First-principles data

Q: What does HSE06 on r2SCAN geometries give for a Ga atom (neighbours O at 1.80, 1.82 and 1.84 Å; H at 1.70 Å; nearest metal Ga at 3.11 Å; 1.7 Å from the defect) at an O vacancy holding one H (charge +1; as H on metal; the missing O was bonded to 2 Ga and 2 Zn; nearest metals Ga at 1.8 Å, Ga at 1.9 Å, Zn at 2.6 Å, Zn at 3.3 Å and Zn at 3.6 Å) in reduced-density amorphous InGaZnO₄ (ρ = 5.24 g cm⁻³) (remark: such values missed their lab check; a learned potential made the glass)?
A: The ⁷¹Ga NMR quadrupolar coupling parameter C_Q is -20.4 MHz and the quadrupole asymmetry parameter η is 0.75.